| compound | system | method | remark | result |
|---|---|---|---|---|
| bare tetragonal SrTiO3(001), SrO-ended | ordered monolayer of the thiol C18H38S (R-SH → RS* + H*, R = octadecyl, H* on a surface anion) | r²SCAN+rVV10 on rev-vdW-DF2 geometries | this kind of calculation missed its lab check; at one density or more, protons moved, so the layer isn't quite the equation's product | surface coverage giving the lowest energy per molecule, out of 3.3 and 4.95 3.30 molecules/nm² |
| bare Al(111) surface | ordered monolayer of the alcohol C12H26O (R-OH → RO* + ½ H2, R = dodecyl) | r²SCAN+rVV10 on rev-vdW-DF2 geometries | this kind of calculation missed its lab check | most stable coverage by energy per molecule (among 3.63, 4.15 and 4.84) 4.15 molecules/nm² |
| unmodified GaN (10$\bar{1}$0) surface | ordered monolayer of the carboxylic acid C7H5F9O2 (R-COOH → RCOO* + H*, R = 1H,1H,2H,2H-perfluorohexyl, H* on a surface anion) | r²SCAN+rVV10 on rev-vdW-DF2 geometries | this kind of calculation missed its lab check | most stable coverage by energy per molecule (among 2.03, 2.43 and 3.04) 2.03 molecules/nm² |
| Si(111) with a full monolayer of atomic H in atop positions | ordered monolayer of the alkene C13H24 (Si-H* + R-CH=CH2 → Si-CH2CH2R*, R = undec-10-enyl) | r²SCAN+rVV10 on rev-vdW-DF2 geometries | this kind of calculation missed its lab check | most stable coverage by energy per molecule (among 3.13, 3.91 and 5.21) 3.91 molecules/nm² |
| unmodified MgO (100) surface | ordered monolayer of the phosphonic acid C12H27O3P (R-PO(OH)2 → RPO3H* + H*, R = dodecyl, H* on a surface anion) | BEEF-vdW on rev-vdW-DF2 geometries | this kind of calculation missed its lab check; at one density or more, protons moved, so the layer isn't quite the equation's product; at one density or more, the molecules pull a cation off the surface, and may etch it | most stable coverage by energy per molecule (among 3.25, 3.79 and 4.55) 4.55 molecules/nm² |
| unmodified NiAl (110) surface | ordered monolayer of the phosphonic acid C12H24F3O3P (R-PO(OH)2 → RPO3H* + ½ H2, R = 12,12,12-trifluorododecyl) | rev-vdW-DF2 | this kind of calculation missed its lab check | most stable coverage by energy per molecule (among 2.89, 3.46 and 4.33) 4.33 molecules/nm² |
| 4H-SiC(0001), with one OH on each top Si atom | ordered monolayer of the silanetriol C2H8O3Si (O-H* + R-Si(OH)3 → O-Si(OH)2R* + H2O, R = ethyl) | rev-vdW-DF2 | this kind of calculation missed its lab check; on the hexagonally stacked one of this polytype's two terraces; the silanes aren't cross-linked | most stable coverage by energy per molecule (among 3.49, 4.07 and 4.88) 3.49 molecules/nm² |
| bare Rh(111) | ordered monolayer of the phosphonic acid C11H23O3P (R-PO(OH)2 → RPO3H* + ½ H2, R = undec-10-enyl) | r²SCAN+rVV10 on rev-vdW-DF2 geometries | this kind of calculation missed its lab check | most stable coverage by energy per molecule (among 3.22, 4.02 and 4.6) 4.02 molecules/nm² |